Compound  Symmetry  Functional  Remark  Formation energy [eV/atom]
intermetallic TaRuCoCu  F-43m  r2SCAN+rVV10  -  -0.03
Zn2CdAl2Se6  P1  r2SCAN+D4  doubtful: it includes the strain energy of another functional's geometry  -0.88
Rb2CsNbSe4 (rubidium cesium niobium selenide)  I-42m  AM05  doubtful: it includes the strain energy of another functional's geometry  -1.03
ZrTaSnSe6  P3m1  LDA  -  -0.81
intermetallic TiMoCu6  P4/mmm  PBEsol  -  0.20
K2ScSbTe4  P2/m  r2SCAN+rVV10  doubtful: it includes the strain energy of another functional's geometry  -1.05
LuScTa2O8  I-4m2  PBEsol  -  -3.08
intermetallic MgRu2Al3  P4/mmm  HSE06  -  -0.67